First-principles data

Calculations on Ba₅(O₂)(PO₄)₃ (No. 176) with r2SCAN yield an average Bader volume of Ba of 23.8 Å3, an average Bader volume of P of 2.8 Å3 and an average Bader volume of O of 15.8 Å3.
With r2SCAN, we obtain for Y₂Pt₃GeSi₄ (No. 115) an average Bader volume of Y of 15.2 Å3, an average Bader volume of Pt of 25.1 Å3, an average Bader volume of Ge of 18.1 Å3 and an average Bader volume of Si of 12.6 Å3.
Calculations on Ca₂Pt₄Al₃Sn (No. 115) with r2SCAN yield an average Bader volume of Ca of 13.7 Å3, an average Bader volume of Pt of 31.3 Å3, an average Bader volume of Al of 7.4 Å3 and an average Bader volume of Sn of 20.2 Å3.
With r²SCAN+rVV10, we obtain for Pb3Ga2I8 (C2/m) an average Bader volume of Pb of 26.7 Å3, an average Bader volume of Ga of 26.7 Å3 and an average Bader volume of I of 50.0 Å3.
Calculations on Li₃CuNp₂S₆ (No. 12) with r2SCAN yield an average Bader volume of Li of 3.8 Å3, an average Bader volume of Cu of 13.3 Å3, an average Bader volume of Np of 18.5 Å3 and an average Bader volume of S of 28.6 Å3.
Calculations on LaYb₃S₆ (No. 11) with r²SCAN+rVV10 yield an average Bader volume of La of 20.2 Å3, an average Bader volume of Yb of 14.4 Å3 and an average Bader volume of S of 27.8 Å3.
With r2SCAN, we obtain for Ag₂PdIrF₈ (No. 2) an average Bader volume of Ag of 19.0 Å3, an average Bader volume of Pd of 19.2 Å3, an average Bader volume of Ir of 12.2 Å3 and an average Bader volume of F of 13.4 Å3.
With r2SCAN, we obtain for Fe₃Si (No. 223) an average Bader volume of Fe of 10.9 Å3 and an average Bader volume of Si of 13.7 Å3.